First-principles data

compound & space group & system & functional & remark & result \\
\hline
bixbyite In₂O₃ & Ia-3, No. 206 & Mg_{In}, In site in a shell of 6 O, mean radius 2.19 Å, charge states +1 and 0 with net moments of 2 μB and 1 μB respectively & r2SCAN + one-dimensional multiphonon theory with HSE06 coupling & the same atoms are lower as another defect; one charge would lose its carrier to a band; the host also self-traps holes; from an extrapolated curve; such values missed their lab check badly, and real capture can be far faster & direct multiphonon capture cross-section at 300 K (hole capture at charge 0) 1.4e-17 cm² \\
HfZrO₄ & Pc, No. 7 & Fe_{Hf}, N↑ − N↓ equivalent to 5 μB at q = +1 and 6 μB at q = 0 & HSE06 + one-dimensional multiphonon theory & the same atoms are lower as another defect; the spin is unsure; the host also self-traps holes; such values missed their lab check badly, and real capture can be far faster & direct multiphonon capture cross-section at 300 K (hole capture at charge 0) 8.3e-16 cm²; direct multiphonon capture cross-section at 150 K (hole capture at charge 0) 1.2e-15 cm²; direct multiphonon capture cross-section at 450 K (hole capture at charge 0) 6.9e-16 cm²; direct multiphonon capture coefficient at 300 K (hole capture at charge 0) 6.2e-09 cm³/s; activation energy of the capture cross-section near 300 K (hole capture at charge 0) -0.01 eV \\
wurtzite GaN & P63mc & P on N's site next to Sc on Ga's site, net spin 1 μB at charge +1 and 0 μB at charge 0 & HSE06 + one-dimensional multiphonon theory & the pair isn't bound at some charges; from an extrapolated curve; such values missed their lab check badly, and real capture can be far faster & direct multiphonon capture cross-section at 300 K (hole capture at charge 0) 1.4e-16 cm²; direct multiphonon capture cross-section at 150 K (hole capture at charge 0) 2.2e-16 cm²; direct multiphonon capture cross-section at 450 K (hole capture at charge 0) 1.1e-16 cm²; direct multiphonon capture coefficient at 300 K (hole capture at charge 0) 1.5e-09 cm³/s; activation energy of the capture cross-section near 300 K (hole capture at charge 0) -0.02 eV \\
baddeleyite-type HfO₂ & - & V_{O}-V_{Hf} associate, O site, CN = 3 (Hf), d_avg = 2.08 Å, M = 0 μB (q = -2), 1 μB (q = -3), metastable at q = -3 & r2SCAN + one-dimensional multiphonon theory with HSE06 coupling & such values missed their lab check badly, and real capture can be far faster & direct multiphonon capture cross-section at 300 K (electron capture at charge -2) 4.1e-23 cm² \\